orthorhombic ordered AlP0.25As0.75 (Amm2) was studied in DFT-r2SCAN, where its hole effective mass (harmonic mean over directions) equals 0.286 m_0. A neutral vacant silicon site (Va_Si) (site 2 of 4) in monoclinic Pt3PdSi4 (Pm) (32-atom host supercell, chemical potentials taken from the elemental phases) was studied in PET-MAD-S 1.6 (machine-learned potential), where its formation enthalpy equals 0.86 eV. A freestanding sheet of rhombohedral BiSbSe3 (R3m) (2-layer-thick film) was studied in r2SCAN+rVV10, where its cleavage energy equals 0.31 J/m². the C54-TiSi2(010) surface (8.3 Å thick layer) was studied in DFT-PBE, where its specific surface energy equals 1.87 J/m². trigonal In3PSb2 (P3m1) was studied in DFT-PBEsol, where its V/N equals 31.4 Å^3/atom. Within DFT-PBE, the tetragonal FeNi3ZnAl3(110) surface (P4mm) (4.1 Å thick layer) is found to have an electronic density of states near the Fermi level (within about 0.2 eV) of 0.624 states/eV per atom, a spin polarisation near the Fermi level of -8.15 % and a maximum atom-resolved spin moment of 2.250 μ_B. Within DFT-PBEsol, a cadmium dopant on a lithium site (Cd_Li) (11-fold site) in rhombohedral Li2Si (R-3m) (1-in-16 replacement) is found to have an electronic density of states near the Fermi level (within about 0.4 eV) of 0.197 states/eV per atom. Within DFT-PBEsol, PtPdGe2 (Pmn21) is found to have a formation energy of -0.52 eV atom⁻¹. Within DFT-PBE, a neutral vacant oxygen site (Va_O) (5-fold site) in monoclinic MgV2O6 (C2/m) (periodic cell with 27 atoms) is found to have a total magnetic moment per cell of 2 μ_B. A neutral yttrium-on-magnesium antisite (Y_Mg) (site 1 of 2) in Mg2Y Laves phase (periodic cell with 36 atoms) was studied in DFT-r2SCAN (remark: doubtful: the result may have an error that comes from the set-up or the analysis), where its mean radial displacement of the defect's first coordination shell (positive outward) equals 0.088 Å. tr3-CaSi2 was studied in DFT-PBEsol, where its electronic density of states near the Fermi level (within about 0.2 eV) equals 0.288 states/eV per atom and its average Fermi velocity equals 4.058 10⁵ m/s. A tin dopant on a titanium site (Sn_Ti) (next to 3 S and 3 Se) in monoclinic Ti3SeS2 (Cm) (1-in-18 replacement) was studied in DFT-r2SCAN, where its electronic density of states near the Fermi level (within about 0.4 eV) equals 0.328 states/eV per atom.